First-principles data

Calculations on an O atom (bonded to 2 In and 1 Zn; 3.36 Å from the defect) at an O vacancy (charge +2; the missing O was bonded to 2 In and 1 Ga; nearest metals Ga at 2.4 Å, In at 2.5 Å, In at 2.5 Å, Ga at 3.0 Å and Zn at 3.1 Å) in InGaZnO4 with an amorphous structure with r2SCAN (remark: such values missed their lab check; a learned potential made the glass) yield a C_Q (e²qQ/h) of ¹⁷O of 6.03 MHz and a quadrupole asymmetry parameter η of 0.46.